DFT results

1. HfZrO4 (Pc), (Si_Hf–Vac_O) defect complex, polar orthorhombic phase, Hf and Zr in alternate (001) planes, charge -1, spin 1/2, on the O site with 2 Hf and 1 Zr at a mean 2.11 Å, about C1 symmetry, nucleus: O with 1 Si at 1.73 Å, 1 Hf at 2.09 Å and 1 Zr at 2.28 Å, 1.73 Å from the atom with the most spin: HSE06 (remark: the sign means little, as η is near 1) quadrupole coupling eQVzz/h of ¹⁷O -2.90 MHz, field-gradient asymmetry η 0.93
2. hydroxylated rutile SnO2(110), with 4.7 terminal OH and 4.7 bridging OH per nm², etch step *Sn + *OH + HBr(g) → *Sn-Br + H2O(g) (HBr turning OH into H2O), periodic slab with a lateral area of 1.29 nm²: rev-vdW-DF2//r²SCAN+rVV10 (remark: not checked against measurements; a higher saddle may lie on the way; a lower path may exist; sensitive to the slab's thickness; the saddle covers only a later part of the step; the saddle covers only part of the step) reverse barrier (from the adsorbed products) 0.77 eV
3. formation of Al(CH3)2* and Cl* from Al(CH3)2Cl* on the Al/Ir-terminated IrAl(110) slab with F preadsorbed at an areal density of 9.8 nm⁻², simulation cell of 1.02 nm² in the surface plane: r²SCAN+rVV10//rev-vdW-DF2 (remark: the same calculation in rev-vdW-DF2 missed its lab check on clean surfaces' barriers; the layer has a lower arrangement that the search missed; the saddle has no imaginary mode on a rigid slab; the surface itself rearranges; the layer rearranges into a higher form than its reference, and a lower one may exist; the search may have missed a lower arrangement of the layer; may include a further rebuilding of the surface; it binds differently on the clean surface; the clean surface's value is doubtful) energy of the transition state less that on the clean surface, both relative to the gas -1.28 eV
4. W (Im-3m), ordered alloy with Mo substituting for 1 of 16 W atoms, W15Mo cell in Pm-3m, no net charge, uniaxial-stress tension in [100], other stress components zero: RPBE true tensile stress (at 1% tensile strain) 3.74 GPa, true tensile stress (at 2.5% tensile strain) 8.87 GPa, true tensile stress (at 5% tensile strain) 16.4 GPa, true tensile stress (at 7.5% tensile strain) 22.6 GPa, true tensile stress (at 10% tensile strain) 26.1 GPa, true tensile stress (at 12.5% tensile strain) 27.2 GPa
5. α-cristobalite SiO2(101) with 4.9 Q3 silanols per nm², etch step (*NH)(*O)2SiF + H2O(g) → (*O)2SiF(OH)···*NH2 (H2O adding across the Si-N back bond; NH in place of one of the site's O neighbours), lateral cell area of 1.63 nm²: r²SCAN+rVV10 (remark: this method missed its lab check on barriers) activation barrier (from the adsorbed state) 1.52 eV, transition-state energy (relative to the separated reactants) 0.83 eV, reverse barrier 1.08 eV
6. diamond cubic Si, (Au_Si–Li_i) defect complex, overall spin moment 2 μB when the defect charge is 0, 1 μB when it is -1: r²SCAN + one-dimensional multiphonon theory with HSE06 coupling (remark: the spin is unsure; from an extrapolated curve; other routes probably dominate; such values missed their lab check badly, and real capture can be far faster) direct multiphonon capture cross-section at 300 K (hole capture at charge -1) 4.3e-22 cm²
7. HfC (Fm-3m), B trapped at a vacancy of Hf, B next to 4 C, host C displaced off the lattice sites: r2SCAN (remark: rough, from a coarse k-mesh) relaxation volume -4.8 Å³
8. water-phase oxidation of Si-H in the SiGe model cluster Si(GeH3)3-H by H2O2 with HCl, one-step oxidation mechanism, with 3 additional explicit waters, etchant as a preformed complex at 1 M: ωB97M-V/SMD//B3LYP-D4 (remark: this method missed its lab check; probably too high, as this functional overestimates saddles with a long O-O bond) gas-phase electronic part of the Gibbs energy barrier at 25 °C 60.8 kJ/mol, continuum solvation part of the Gibbs energy barrier at 25 °C 32.7 kJ/mol, zero-point part of the Gibbs energy barrier at 25 °C -7.1 kJ/mol, thermal enthalpy part of the Gibbs energy barrier at 25 °C 3.5 kJ/mol, entropic (-TΔS) part of the Gibbs energy barrier at 25 °C 48.5 kJ/mol
9. surface reaction SiH4_ad → SiH3_ad + H_ad on Si-terminated TaSi2(10-12) in the presence of 17.7 coadsorbed Ta per nm², simulation cell of 1.53 nm² in the surface plane: harmonic transition-state theory on rev-vdW-DF2 (remark: this method missed its lab check on clean surfaces' barriers; an adsorbed state may be short-lived; it may split as it lands; the layer has a lower arrangement that the search missed) log10 of the forward rate constant in s⁻¹ (200 °C) 13.0, log10 of the forward rate constant in s⁻¹ (300 °C) 13.0, log10 of the forward rate constant in s⁻¹ (400 °C) 13.0
10. beta-Ga2O3 (C2/m), Be on Ga's site next to interstitial H, in its lowest form at each charge: DD-r²SCAN (remark: not checked against measurements) transition level above valence band (+1/0) 1.27 eV, pressure coefficient of the transition level's height above the valence band (+1/0) -14 meV/GPa, pressure coefficient of the transition level's depth below the conduction band (+1/0) 59 meV/GPa
11. Cu (Fm-3m), ordered alloy with La substituting for 1 of 16 Cu atoms, charge-neutral Cu15La supercell (Im-3m) under uniaxial tensile stress along [110]: r2SCAN transverse strain (along [001], at 1% tensile strain) -1.0 %, transverse strain (along [001], at 2.5% tensile strain) -2.6 %, transverse strain (along [001], at 3.8% tensile strain) -3.9 %, transverse strain (along [001], at 4.4% tensile strain) -4.6 %, transverse strain (along [001], at 5% tensile strain) -5.3 %, transverse strain (along [001], at 5.6% tensile strain) -6.0 %
12. Si0.5Ge0.5(100) with mixed Si-OH/Ge-H dimer termination, on alternate sides of the row, etch step (*GeH)(*Si)2Si(OH) + H2O(g) → (*GeH)(*Si)Si(OH)2 + *SiH (H2O breaking the Si-Si back bond), r(Si–O) 1.66 Å, r(Si–Si) 2.35 and 2.37 Å, r(Si–Ge) 2.47 Å in the initial state, 1.22 nm² cell: HSE06-D3(BJ)//r²SCAN+rVV10 (remark: not checked against measurements; one random arrangement of the alloy) adsorption energy before reaction (negative if bound) -0.62 eV, reaction energy (from the separated reactants to the product) -0.42 eV, reaction energy (from the separated reactants to the product, at the best site found) -0.48 eV
13. bond scission in CH3CH2CH2CH2* yielding CH3CH2CH2CH* + H* on Si-terminated HfSi(210) (axes chosen so that b < c < a): optB88-vdW//rev-vdW-DF2 (remark: not checked against measurements) reaction energy (each species adsorbed separately) -0.27 eV
14. bare Ta(110) slab, surface Ta atom (bonded to H and 10 Ta; level with the adsorbate-free surface's top heavy atom; one of 2 alike) beside the adsorbed product of the step BH3 → BH2* + H*, areal coverage of 0.81 per square nanometer: RPBE ΔSCF on r²SCAN+rVV10 geometries (remark: its lab check passed, but had no case like this; the product may have lower forms) core-level Ta 4f7/2 binding energy (from the Fermi level, calibrated to one measured line) 21.87 eV, core-level Ta 4f7/2 binding-energy shift (relative to the substrate's own line) 0.31 eV
15. c-In2O3, point defect Tc_In, In site, CN = 6 (O), d_avg = 2.19 Å, M = 1 μB (q = +3), 2 μB (q = +2): HISS (remark: this method missed its lab check) transition level above valence band (+3/+2) 0.97 eV, transition level below conduction band (+3/+2) 2.57 eV
16. reaction Al(CH3)3* → Al(CH3)2* + CH3* on Al-terminated γ-TiAl(110) precovered with 8.8 Cl per nm², simulation cell of 1.37 nm² in the surface plane: rev-vdW-DF2 (remark: this method missed its lab check on clean surfaces' barriers; the surface itself rearranges; the layer rearranges into a lower form than its reference; the layer has a lower arrangement that the search missed; counts from the reactant's rearranged layer; the search may have missed a lower arrangement of the layer; may include a further rebuilding of the surface; the layer is metastable) reverse activation barrier from the separately adsorbed products 1.05 eV
17. bare GaN(10-10) surface, band of the symmetric Si-C stretch of CH3 bonded to Si (one mode per cell) at the reacting site after the step SiMe3(NMe2) → SiMe3* + NMe2*, lateral cell size 1.0 nm²: PBEsol (remark: the product may have lower forms) mean length of the stretching bonds 1.895 Å
18. Mo at the coincidence interface of Cu(111) with N-terminated WC-type TaN(0001), one solute atom per 0.66 nm², matched at 4:3 surface cells, rotated by 30°, TaN strained by -0.6% and -0.6%: RPBE (remark: the same calculation in r2SCAN missed its lab check; an idealized interface, with no sites tried inside the TaN; the two sides sheared, so it depends on the coverage; the fracture surfaces are metastable) Rice-Wang change in the work of separation per solute atom (negative if embrittling) (solute on the TaN fracture surface) -0.18 eV
19. CH2CHCH/SiCl-covered δ-Ni2Si(100) (b < a < c, Ni-terminated, 8.6 SiCl/nm²), simulation cell of 1.05 nm² in the surface plane: rev-vdW-DF2 (remark: the surface itself rearranges; the layer rearranges into a higher form than its reference, and a lower one may exist; the layer has a lower arrangement that the search missed) shortest bond from adsorbate C to surface Si 1.89 Å, shortest bond from adsorbate C to surface Ni 1.99 Å, longest C-H bond length within the adsorbate 1.10 Å, longest C-C bond length within the adsorbate 1.48 Å
20. fluorinated (-111) facet of m-HfO2 (θ_F = 18.3 nm⁻²), surface Hf atom (bonded to 4 F and O, and to 2 N of the adsorbate; 0.3 Å above the adsorbate-free surface's top heavy atom) beside intact adsorbed Sn(NMe2)4, areal coverage of 0.76 per square nanometer: r²SCAN+rVV10 (remark: the surface is metastable, as it has a lower form; a bond of the surface opens) shortest bond length Hf-F 1.95 Å, longest bond length Hf-F 2.15 Å, bond length Hf-O 2.10 Å, shortest bond length Hf-N (to the adsorbate) 2.26 Å, longest bond length Hf-N (to the adsorbate) 2.38 Å
21. third intermediate in the aqueous oxidation of the Ge-Si bond of Ge(OH)3-SiH3 (a cluster model of SiGe) by H2O2 with HCl, 3 further explicit waters, etchant at 1 mol/L, its parts already together, multistep oxidation; at this point: with the bond broken and nothing in its place: ωB97M-V/SMD//B3LYP-D4 intrinsic atomic orbital charge on the central Ge 0.92 e, intrinsic atomic orbital charge on the leaving Si 1.02 e
22. transition state of the gas-phase reaction HfCp2Cl2 + Si(NH2)4 → Hf(NH2)CpCl2 + Si(NH2)3(cyclo[CHCHCHCHCH]), singlet path; second reactant: a molecular model of an amino group; surface modeled: silicon nitride: ωB97X-D3(BJ) (remark: another of the model's groups binds in the highest saddle, which may lie too low) Si-C distance (forming bond) 2.43 Å, Si-C Mayer bond order (forming bond) 0.37
23. dissociation of adsorbed SiH3N(CH3)2 into SiH2N(CH3)2* and H* on Si-terminated NbSi2(10-12) bearing 3.9 N(CH3)2 per nm², simulation cell of 1.53 nm² in the surface plane: harmonic transition-state theory on optB88-vdW//rev-vdW-DF2 (remark: the same calculation in rev-vdW-DF2 missed its lab check on clean surfaces' barriers; an adsorbed state may be short-lived; the layer rearranges into a higher form than its reference, and a lower one may exist; getting through the layer probably has a higher barrier; no saddle, as the path falls straight to the products; may be too fast, as any rise to the separated fragments isn't counted) log10 of the forward rate constant in s⁻¹ (200 °C) 8.5, log10 of the forward rate constant in s⁻¹ (300 °C) 8.7, log10 of the forward rate constant in s⁻¹ (400 °C) 8.9
24. the reaction H2* + F* → HF* + H* on Ir(211) precovered with 14.6 F per nm², 1.09 nm² cell: r²SCAN+rVV10//rev-vdW-DF2 (remark: the same calculation in rev-vdW-DF2 missed its lab check on clean surfaces' barriers; an adsorbed state may be short-lived; the layer rearranges into a lower form than its reference; the layer has a lower arrangement that the search missed; the layer rearranges into a higher form than its reference, and a lower one may exist; the top lies below the separated reactants or products) reverse activation barrier from the separately adsorbed products 1.28 eV